{"compound": "amorphous SiO2 with 4.1 OH per 100 Å² of surface", "system": "reaction O-H* + HfI4 → O-HfI3* + HI at a full inhibitor layer of bis(dimethylamino)dimethylsilane (bound by SiMe2(NMe2)2 + H* → SiC4H12N* + C2H7N; 2.1 per nm²), 1.45 nm² cell, gas at 10 Pa", "method": "transition-state theory on r2SCAN+rVV10", "remark": "not checked against measurements; one patch of a glass that a learned potential made; the slab has a lower form; with estimated vibrations", "log10 of the net rate per site in s⁻¹, ignoring competing reactions (150 °C)": -0.6, "log10 of the net rate per site in s⁻¹, ignoring competing reactions (250 °C)": -0.8, "log10 of the net rate per site in s⁻¹, ignoring competing reactions (350 °C)": -1.0}